an isolated pair of neutral N and Al atoms, lowest electronic state found, relative to the separate atoms by scalar-relativistic Hartree-Fock (remark: not checked against measurements) => interaction energy (1.3 Å apart) 4.882 eV, interaction energy (1.4 Å apart) 2.534 eV, interaction energy (1.5 Å apart) 0.988 eV
NiSi [Pnma], free-standing 0.77 nm thick (100) film, 12 atomic layers, both faces Si-terminated and cut 0.87 Å above the next Ni layer, with 5.4 N atoms/nm² adsorbed in an ordered layer on the top face, 300 K, current along [010] by r²SCAN (remark: not checked against measurements; partly reconstructed from the ideal cut) => ballistic conductance per width (Fermi level shifted by -0.2 eV) 5.45 G₀/nm, ballistic conductance per width (Fermi level shifted by -0.1 eV) 5.24 G₀/nm, ballistic conductance per width (Fermi level shifted by +0.1 eV) 7.38 G₀/nm, ballistic conductance per width (Fermi level shifted by +0.2 eV) 7.16 G₀/nm